{"compound": "MgCN2", "space_group": "R-3m", "system": "(11-20) surface, 9.8 Å film", "method": "DFT-LDA", "valence band maximum below the vacuum level [eV]": 5.80}